According to MS2, Si₂CGe (Pmn2₁, No. 31) has a density of states within about 0.4 eV of the Fermi level of 0.112 states/eV per atom.